DFT results

crystal & symmetry & functional & remark & mixing energy relative to HfTiGe$_{2}$O$_{8}$ and HfTiSi$_{2}$O$_{8}$ in the Imm2 structure [meV per atom] \\
\hline
HfTiSiGeO$_{8}$ & Imm2 & HSE & doubtful: the cell and its end members may not have kept one structure & 2.639 \\